Calculated properties

According to a mean-field microkinetic model on optB88-vdW//rev-vdW-DF2 (worse than guessing on published processes), two-step thermal ALD of Ir on the Ir(111) substrate (A: Ir(Me-amd)(CO)$_{2}$, B: B$_{2}$H$_{6}$) (doses: 10 Pa for 2 s then 100 Pa for 10 s, with 5 s purges, Me-amd: N,N'-dimethylacetamidinate) (remark: this model missed its lab check; the model has no sink for the precursor's carbon, so any that stays limits growth; saturation is unsure, as dense layers rebuild the surface; unlimited, CVD-like growth from an endless supply of gas, with solid BN favoured) has a net Ir growth per cycle (300 °C) of 24 atoms/nm² and a net Ir growth per cycle (400 °C) of 400 atoms/nm².